Computed values

Calculations on the polar Pca2₁ phase of HfO₂ with 6.25 cat.% Fe and compensating vacancies on 1.56% of O sites (zero stress, single Hf₃₀Fe₂O₆₃ SQS cell, homogeneous polarization switching with polar and spacer layers interchanged) with HSE06 on r²SCAN+rVV10 geometries (remark: not checked against measurements; may be too low, as this method's own top may lie elsewhere; another path to the same state is lower) yield an energy barrier to polarisation reversal, ΔE_b of 41.9 meV per formula unit.